r2SCAN+rVV10 predicts that ilmenite-type TlSbO3 (R-3) has a phonon free energy at 50 K of 60 meV atom⁻¹, a phonon free energy at 100 K of 57 meV atom⁻¹, a phonon free energy at 200 K of 42 meV atom⁻¹, a phonon free energy at 298 K of 19 meV atom⁻¹, a phonon free energy at 600 K of -87 meV atom⁻¹ and a phonon free energy at 1000 K of -282 meV atom⁻¹. DFT-r2SCAN predicts that YAg3Ti4O12 (Im-3) has a phonon free energy at 50 K of 56 meV atom⁻¹, a phonon free energy at 100 K of 54 meV atom⁻¹, a phonon free energy at 200 K of 43 meV atom⁻¹, a phonon free energy at 298 K of 23 meV atom⁻¹, a phonon free energy at 600 K of -75 meV atom⁻¹ and a phonon free energy at 1000 K of -262 meV atom⁻¹. DFT-r2SCAN gives Fe2CoGe (F-43m) a phonon free energy at 50 K of 39 meV atom⁻¹, a phonon free energy at 100 K of 37 meV atom⁻¹, a phonon free energy at 200 K of 23 meV atom⁻¹, a phonon free energy at 298 K of 0.0 meV atom⁻¹, a phonon free energy at 600 K of -115 meV atom⁻¹ and a phonon free energy at 1000 K of -325 meV atom⁻¹. DFT-r2SCAN gives CaTi2SnO6 (Amm2) a phonon free energy at 50 K of 64 meV atom⁻¹, a phonon free energy at 100 K of 63 meV atom⁻¹, a phonon free energy at 200 K of 54 meV atom⁻¹, a phonon free energy at 298 K of 37 meV atom⁻¹, a phonon free energy at 600 K of -51 meV atom⁻¹ and a phonon free energy at 1000 K of -224 meV atom⁻¹. r2SCAN+rVV10 gives Sr2Ca3As4 (P2_1/c) a phonon free energy at 50 K of 25 meV atom⁻¹, a phonon free energy at 100 K of 21 meV atom⁻¹, a phonon free energy at 200 K of -1 meV atom⁻¹, a phonon free energy at 298 K of -35 meV atom⁻¹, a phonon free energy at 600 K of -181 meV atom⁻¹ and a phonon free energy at 1000 K of -434 meV atom⁻¹. DFT-r2SCAN gives SrCu2S2 (Pnma) a phonon free energy at 50 K of 29 meV atom⁻¹, a phonon free energy at 100 K of 25 meV atom⁻¹, a phonon free energy at 200 K of 4 meV atom⁻¹, a phonon free energy at 298 K of -27 meV atom⁻¹, a phonon free energy at 600 K of -167 meV atom⁻¹ and a phonon free energy at 1000 K of -412 meV atom⁻¹. r2SCAN+U predicts that melilite-type Ba2FeGe2O7 has a phonon free energy at 50 K of 60 meV atom⁻¹, a phonon free energy at 100 K of 58 meV atom⁻¹, a phonon free energy at 200 K of 44 meV atom⁻¹, a phonon free energy at 298 K of 23 meV atom⁻¹, a phonon free energy at 600 K of -80 meV atom⁻¹ and a phonon free energy at 1000 K of -272 meV atom⁻¹. DFT-r2SCAN predicts that MgHfN2 (R-3m) has a phonon free energy at 50 K of 68 meV atom⁻¹, a phonon free energy at 100 K of 66 meV atom⁻¹, a phonon free energy at 200 K of 58 meV atom⁻¹, a phonon free energy at 298 K of 43 meV atom⁻¹, a phonon free energy at 600 K of -39 meV atom⁻¹ and a phonon free energy at 1000 K of -203 meV atom⁻¹. DFT-r2SCAN predicts that Ba4MnGa2S6F4 (Cmce) has a phonon free energy at 50 K of 34 meV atom⁻¹, a phonon free energy at 100 K of 30 meV atom⁻¹, a phonon free energy at 200 K of 11 meV atom⁻¹, a phonon free energy at 298 K of -18 meV atom⁻¹, a phonon free energy at 600 K of -149 meV atom⁻¹ and a phonon free energy at 1000 K of -382 meV atom⁻¹. r2SCAN+rVV10 predicts that Mg(BF4)2 (C2/m) has a phonon free energy at 50 K of 86 meV atom⁻¹, a phonon free energy at 100 K of 84 meV atom⁻¹, a phonon free energy at 200 K of 73 meV atom⁻¹, a phonon free energy at 298 K of 57 meV atom⁻¹, a phonon free energy at 600 K of -27 meV atom⁻¹ and a phonon free energy at 1000 K of -190 meV atom⁻¹. r2SCAN+rVV10 gives Ca3AsCl3 (Pm-3m) a phonon free energy at 50 K of 28 meV atom⁻¹, a phonon free energy at 100 K of 24 meV atom⁻¹, a phonon free energy at 200 K of 4 meV atom⁻¹, a phonon free energy at 298 K of -27 meV atom⁻¹, a phonon free energy at 600 K of -166 meV atom⁻¹ and a phonon free energy at 1000 K of -410 meV atom⁻¹. DFT-r2SCAN gives YPS (Pnma) a phonon free energy at 50 K of 41 meV atom⁻¹, a phonon free energy at 100 K of 39 meV atom⁻¹, a phonon free energy at 200 K of 26 meV atom⁻¹, a phonon free energy at 298 K of 3 meV atom⁻¹, a phonon free energy at 600 K of -109 meV atom⁻¹ and a phonon free energy at 1000 K of -315 meV atom⁻¹.